compound & space group & system & method & remark & result \\
\hline
ruthenium aluminide (RuAl) & Pm-3m & kink in the [1-11]-oriented step on the (110) surface, unreconstructed stepped (6 5 -2) surface, kink–kink distance 8.6 Å, terrace width 8.0 Å, kink enriched in aluminum by 0.5 atoms with respect to bulk and terrace stoichiometry, the Al atom having 7 neighbours inside 3.09 Å & PBEsol & - & outward displacement from the bulk site (normal to the vicinal surface) -0.18 Å; mean change in its bond lengths from the bulk -2.7 % \\
Ir$_3$Ta intermetallic & Pm-3m & (100)-oriented surface, L1₂ structure, 15.6 Å slab relaxed in the 1×1 cell, cleaved between planes 1.95 Å apart, mixed Ir–Ta termination on one face and pure Ir on the other, Ir atom 1.87 Å below the outermost atom on the mixed Ir–Ta face & r²SCAN & - & outward displacement from the bulk site 0.01 Å; lateral displacement from the bulk site 0.00 Å; Bader charge -0.57 e; shortest Ir-Ta distance 2.696 Å \\
Ta & Im-3m & kink in the step along [1-11] on the (110) surface, unreconstructed, from the vicinal (17 14 -5) surface with kinks 12.3 Å apart and terraces 9.6 Å wide, for the Ta atom with 9 neighbours within 3.41 Å & PBEsol & - & outward displacement from the bulk site (normal to the vicinal surface) -0.16 Å; mean change in its bond lengths from the bulk -2.2 %; centre of its occupied d states (relative to the Fermi level) -1.57 eV \\
tin disulfide (SnS$_2$) & P-3m1 & (0001)-oriented surface, 1T, 17.9 Å slab relaxed in the 1×1 in-plane cell, split between atomic planes 3.03 Å apart, S on both outer faces, the Sn atom 1.46 Å deeper than the outermost atom & r²SCAN+rVV10 & - & outward displacement from the bulk site 0.00 Å; lateral displacement from the bulk site 0.00 Å; Bader charge 1.67 e; shortest Sn-S distance 2.572 Å \\
silicon carbide (SiC) & P6$_3$mc & (0001)-oriented surface, 6H polytype, 30.2 Å slab, relaxed in the 1×1 cell, cut between atomic planes 1.89 Å apart, with Si outermost on one side and C on the other, on the side cut with C outermost, for the C atom 2.37 Å below the outermost atom & r²SCAN & may depend on the slab's thickness & outward displacement from the bulk site -0.01 Å; lateral displacement from the bulk site 0.00 Å; Bader charge -2.68 e; shortest C-Si distance 1.878 Å; atomic magnetic moment 0.10 μB \\
CuAu intermetallic & P4/mmm & (110)-oriented surface, CuAu-type (L1₀) slab, thickness 17.1 Å, relaxed (1×1) cell, fracture between layers 1.42 Å apart, Cu termination on one side and Au on the other, for the topmost Cu atom of the Cu-terminated surface & r²SCAN & - & outward displacement from the bulk site -0.22 Å; lateral displacement from the bulk site 0.00 Å; Bader charge 0.26 e; shortest Cu-Au distance 2.564 Å \\
tantalum nitride (TaN) & Fm-3m & (111)-oriented surface, slab thickness 17.8 Å, surface cell 1×1, ions relaxed, plane spacing d = 1.27 Å at the cut, as-cut terminations Ta and N, Ta side, Ta atom nearest the vacuum & r²SCAN & in r2SCAN the structure is unstable, or nearly so, even before it's strained; may depend on the slab's thickness; the slab may have begun to change phase, so it may depend on the thickness; the clean faces are a reconstruction, which may need heat to form; the slab has begun to turn into another phase & outward displacement from the bulk site 0.16 Å; lateral displacement from the bulk site 1.77 Å; Bader charge 0.95 e; shortest Ta-N distance 2.11 Å \\
cobalt (Co) & Fm-3m & step edge parallel to [011] between (100) terraces, 10-fold coordinated Co atom (neighbors within 2.94 Å) on the stepped (5 -1 1) surface with 6.1 Å wide terraces and unreconstructed single-layer steps & PBEsol & - & outward displacement from the bulk site (normal to the vicinal surface) 0.04 Å; mean change in its bond lengths from the bulk -0.3 %; centre of its occupied d states (relative to the Fermi level) -2.16 eV; atomic magnetic moment 1.68 μB \\
MoC & P-6m2 & (0001) surface, WC-type structure, 16.9 Å slab, relaxed in the 1×1 cell, cut between atomic planes 1.41 Å apart, with Mo outermost on one side and C on the other, on the side cut with C outermost, for the outermost C atom & r²SCAN & - & outward displacement from the bulk site -0.27 Å; lateral displacement from the bulk site 0.00 Å; Bader charge -0.80 e; shortest C-Mo distance 1.995 Å \\
cobalt disilicide (CoSi$_2$) & - & open step edge parallel to [11-2] between (111) terraces, C1 (fluorite), unreconstructed, vicinal plane: (597), terrace: 13.2 Å wide with a complete Si-Co-Si top layer, step: one layer high, edge: most stable in PBEsol at the centre of the chemical potential window, lowest coordination number: 5 (Si), excess over bulk and terraces: 1 Si per period, site: Si with coordination number 5 within 2.76 Å & PBEsol & - & outward displacement from the bulk site (normal to the vicinal surface) -0.21 Å; mean change in its bond lengths from the bulk -3.4 % \\
nickel (Ni) & Fm-3m & kink in the A-type step on the (111) surface, Ni atom with coordination number 11 (cutoff 2.94 Å) on the unreconstructed (9 7 13) vicinal surface, kink spacing 6.1 Å, terrace width 8.2 Å & PBEsol & - & outward displacement from the bulk site (normal to the vicinal surface) 0.03 Å; mean change in its bond lengths from the bulk -0.2 %; centre of its occupied d states (relative to the Fermi level) -2.02 eV; atomic magnetic moment 0.64 μB \\
SrF2 & Fm-3m & (211) surface, fluorite-type structure, 15.4 Å slab, relaxed in the 1×1 cell, cut between atomic planes 1.18 Å apart, with Sr and F outermost on both sides, for the Sr atom 0.94 Å below the outermost atom & r²SCAN & the clean faces are a reconstruction, which may need heat to form & outward displacement from the bulk site 0.09 Å; lateral displacement from the bulk site 0.23 Å; Bader charge 1.72 e; shortest Sr-F distance 2.361 Å \\